First-principles data

wurtzite ZnO (P63mc), Se on O's site, neutral
functional: HSE06
selenium–zinc distance for the 3 closest zinc neighbors: 2.31 Å
Se–Zn stretching force constant for the 3 nearest Zn neighbors: 8.0 eV/Å²
d(Se–Zn) for the 4th nearest Zn atom: 2.35 Å
bond-stretching force constant k between Se and its 4th closest Zn atom: 6.6 eV/Å²